clean Ir(111), O atom (bonded to 3 Ir of the surface; accepting an H bond from O) of reacted H2O2 (split into H2O (on Ir) and O (on Ir)), θ = 0.98 nm⁻² by RPBE ΔSCF on r2SCAN+rVV10 geometries (remark: not checked against measurements; other products may be lower) -> O 1s XPS chemical shift with respect to O bonded to H and O in H<sub>2</sub>O<sub>2</sub> gas, with the work function of the surface before adsorption added -5.02 eV
molecular N<sub>2</sub> at an interstitial site in a-InGaZnO<sub>4</sub> generated with a cooling rate of 3 K/ps, total charge 0, nitrogen present as molecular N<sub>2</sub>, not bound to any metal atom by r²SCAN (remark: a learned potential made the glass) -> d_N–N 1.093 angstrom, harmonic wavenumber of the highest localised defect vibration (host immobilised) 2395 1/cm, Bader charge averaged over those N atoms -0.04 e
4H-SiC [P6<sub>3</sub>mc], H interstitial (H<sub>i</sub>), 4H polytype, charge +1, Cs symmetry, local vibrational mode: the 2nd highest of 3, a bend or wag of H across its bond to C by r²SCAN (remark: may lie within the host's longitudinal optical band) -> mode kinetic energy fraction on the defect H 0.60, fraction of the mode's kinetic energy on a nearby Si atom (larger contribution of 2 such atoms) 0.08, fraction of the mode's kinetic energy on a C atom 1.11 Å from the defect's H atom 0.06, normalised kinetic energy distribution (KED) weight of the Si atom contributing less to the mode out of 2 nearby 0.06, polar angle θ of the displacement relative to c (defect H) 85 °
Mo(110) surface with a 1/2 ML (2×1) oxygen overlayer in threefold sites, C atom (bonded to H, C and N; one of 2 alike) of intact adsorbed 1,3-dimethylimidazol-2-ylidene, θ = 0.89 nm⁻² by r2SCAN+rVV10 -> C–H bond length 1.07 angstrom, C–C bond length 1.35 angstrom, C–N bond length 1.37 angstrom, z coordinate relative to the highest non-hydrogen atom of the slab without adsorbate 3.4 angstrom
layer of N adatoms on the Si-terminated C49-TiSi<sub>2</sub>(021) surface (a < c < b setting), lateral cell area: 1.36 nm² by RPBE//rev-vdW-DF2 (remark: not checked against measurements; the surface itself rearranges; lies above a mixture of thinner and denser layers in rev-vdW-DF2) -> average formation energy per adsorbate with respect to N<sub>2</sub> gas, 7.4 adsorbates/nm² -0.54 eV, average formation energy per adsorbate with respect to N<sub>2</sub> gas, 11.1 adsorbates/nm² -0.47 eV
the intermediate in the aqueous oxidation of the Si-Si bond of SiHF2-SiH3 (a cluster model of silicon) by H2O2, 3 further explicit waters, etchant at 1 mol/L, multistep oxidation; at this point: adduct by ωB97M-V/SMD//B3LYP-D4 -> Wiberg bond index (WBI) for the Si-Si bond to the departing group 0.89, IAO charge on the central Si atom 1.31 e, partial charge on the leaving silicon from intrinsic atomic orbital analysis 0.29 e, Si-O WBO (newly formed bond) 0.48
amorphous oxide of In and Ga in the atomic ratio 3:1, O atom (bonded to 2 In and 1 Ga; 3.59 Å from the defect) at interstitial H (charge -1; as H on metal; nearest metals In at 1.8 Å, In at 2.2 Å, In at 2.5 Å, In at 3.0 Å and In at 3.1 Å) by r²SCAN (remark: not checked against measurements; a learned potential made the glass; usually not the lowest form at this charge; without the cell's charged background, about 0.2 eV higher per unit of positive charge; with the core hole its sign may differ) -> O 1s XPS binding energy shift (initial-state approximation) referenced to the mean of all O sites in the defect-free film -0.76 eV, initial-state ΔBE(O 1s) vs. the same atom without the defect -0.08 eV
a stack of MoS2, WS2 and WS2 (bottom to top) in AbA BcB AbA stacking, sites lettered from the bottom, anions in capitals, strained to a common lattice by optB86b-vdW (remark: not checked against measurements) -> lattice constant 3.166 angstrom, interlayer binding energy E<sub>b</sub> per interface 24.98 meV Å⁻², potential step ΔV (upper minus lower vacuum) 34.4 mV, vertical 2D polarization (up is positive) 0.305 pC/m